Simulation summary

the reaction MoCp(CO)2* → Mo(CO)2* + (Cp)* on Mo(111) was studied in rev-vdW-DF2 (remark: this method missed its lab check; DFT didn't follow the whole path), where its forward activation barrier from the adsorbed reactant equals 1.31 eV. Within rev-vdW-DF2, the surface reaction SiH2_ads → SiH_ads + H_ads on single-crystal Ru(10-11) (remark: this method missed its lab check) is found to have a forward activation barrier from the adsorbed reactant of 0.05 eV.